First-principles data

Mg$_3$Nb$_2$O$_8$ (space group C2/m, monoclinic), Cl replacing O (next to 1 Nb), substituted fraction x = 1/16; r²SCAN; substitution energy 3.20 eV
Mn$_3$Sn$_2$, (10$\bar{1}$1)-cut slab, ~9 Å thick, outermost Sn replaced by Ga; GGA-PBEsol (remark: doubtful); work function 4.56 eV
SrCo$_3$Ge$_2$ (space group P6/mmm, hexagonal); r²SCAN; lattice constant a 5.478 Å; lattice constant c 3.523 Å
TaCo$_4$Al$_3$ (space group I4/mmm, tetragonal), (100) facet, film thickness 4.1 Å; GGA-PBEsol; magnetic moment 0.00 μB per atom
SrGaAlSe₄ (space group P4/nbm), (101) slab, 4.8 Å film; GGA-PBEsol; electron affinity 3.27 eV
Na$_2$PtTe$_2$ (space group Cmc2$_1$, orthorhombic); GGA-PBEsol (remark: without LO-TO splitting); highest zone-center phonon 191 cm⁻¹
Pb$_3$Sn$_3$S$_4$Se$_2$ (space group P3m1, trigonal), neutral Se-site vacancy (next to 3 Pb and 3 Sn), 36-atom supercell; HSE (remark: doubtful: the cells may differ in a second way, such as a distortion that only some of them made, so their differences needn't come from the stated change); calculated widest gap near the Fermi level 0.630 eV; calculated gap between filled and empty levels 0.630 eV
Ba$_8$Ca (space group I4/mmm, tetragonal), (100) facet, film thickness 12.8 Å; PET-MAD-S 1.6 (machine-learned potential); surface energy 0.35 J/m²
CoPt$_3$Se$_8$ (space group R$\bar{3}$m, rhombohedral); BEEF-vdW; density of states within about 0.4 eV of the Fermi level 0.408 states/eV per atom
CaLaAg$_4$Si$_4$ (space group P4/mmm, tetragonal), Sb replacing Si (site 1 of 2), substituted fraction x = 1/16; GGA-PBEsol; density of states within about 0.4 eV of the Fermi level 0.270 states/eV per atom
W$_5$Mo$_7$ (space group C2/m, monoclinic), (100) facet, film thickness 13.3 Å; r²SCAN; surface energy 3.25 J/m²
Cs₂IrCl₄Br₂ (space group I4/mmm), (100) slab, 7.4 Å film; LDA; calculated band gap 0.00 eV
NbRhPtPd (space group I$\bar{4}$m2, tetragonal), neutral Rh-site vacancy, 32-atom supercell; r²SCAN; mean outward shift of the defect site's first shell of neighbours -0.036 Å; largest shift of a host atom 0.103 Å
Y$_6$ScAlN$_8$ (space group P2/m, monoclinic), neutral N-site vacancy (site 4 of 4), 32-atom cell, μ$_i$ = μ$_i$(pure element); r²SCAN+D3(BJ); formation energy 4.20 eV
AuGa$_5$Te$_8$ (space group C2, monoclinic), neutral Ga self-interstitial, 56-atom supercell; HSE; calculated widest gap near the Fermi level 0.640 eV; calculated gap between filled and empty levels 0.000 eV
PdCu (space group R-3m); r²SCAN; lattice constant a 2.703 Å; lattice constant c 12.67 Å; density 10.56 g/cm³; mean distance to the nearest neighbour 2.626 Å; shortest distance between two atoms 2.626 Å
Ag2CdSnS4 (space group Pm), neutral Ag interstitial, 32-atom cell, from the pure elements; LDA; formation energy 0.68 eV
NbMo2Se2Te4 (space group P3m1), neutral Te vacancy (site 3 of 4), 36-atom cell; rVV10 (remark: doubtful: the cells may differ in a second way, such as a distortion that only some of them made, so their differences needn't come from the stated change); density of states within about 0.4 eV of the Fermi level 0.498 states/eV per atom
chalcopyrite CuGaS$_2$, C replacing Ga, 25% C substitution; r²SCAN; net spin moment of the cell 1 μB; largest spin moment on one atom 0.398 μB
RbGeSbBr$_6$ (space group P312, trigonal), neutral interstitial Li atom, 27-atom cell, μ$_i$ = μ$_i$(pure element); SevenNet-0 (machine-learned potential) (remark: doubtful: the cell's symmetry or starting geometry may have kept it from a lower structure); formation energy -1.94 eV
MnAl$_2$ (space group Fddd, orthorhombic), (010) facet, film thickness 5.9 Å; GGA-PBEsol; surface energy 2.21 J/m²
ScCu6O8 (space group Fm-3m), neutral Cu vacancy, 30-atom cell; GGA-PBEsol; density of states within about 0.4 eV of the Fermi level 0.424 states/eV per atom
Ca$_3$SnSe$_4$ (space group P4/mmm, tetragonal), (110) facet, film thickness 8.8 Å; GGA-PBEsol; electron affinity 3.13 eV
TaNbMoMn (space group P4mm, tetragonal), Cr replacing Mn, substituted fraction x = 1/8; r²SCAN+rVV10; substitution energy 0.29 eV
Ga2S2Te (space group I41md), As substituting for Te, 1 in 6; PBEsol+D3(BJ) (remark: doubtful: it includes the strain energy of another functional's geometry); substitution energy 1.41 eV
H$_8$CdCuO$_4$Cl$_4$ (space group P$\bar{1}$, triclinic); LDA; largest spin moment on one atom 0.513 μB
GaAl$_3$As$_3$Sb (space group P3m1, trigonal), (11$\bar{2}$0) facet, film thickness 6.1 Å; LDA; electron affinity 4.59 eV
ZnGe2O5 (space group C2/c); rigid-ion Morse (force field); bulk modulus 170 GPa
SrAuP (space group Immm), (100) surface, 6.4 Å film; SOGGA; work function 3.51 eV
TlAu$_3$O$_6$ (space group C2/m, monoclinic), 2D slab, 2-layer; r²SCAN+rVV10; electron affinity 5.16 eV
HfZrV$_2$Se$_8$ (space group C2/m, monoclinic), 2D slab, 1 monolayer; HSE12s (remark: doubtful: this k-mesh is coarse for a metal); work function 6.40 eV
Ti$_3$InN (space group R$\bar{3}$m, rhombohedral), Se replacing N, substituted fraction x = 1/7; GGA-PBEsol (remark: doubtful: the moment doesn't fit the electron count, so bands are partly filled on this k-mesh); net spin moment of the cell 0.634 μB; largest spin moment on one atom 0.029 μB